## monoclinic CaCuSi2 (P21/m), temperature: 1200, phases: crystal
DFT-r2SCAN results
volume of the crystal at 1200 K from ab initio molecular dynamics: 18.71 Å3/atom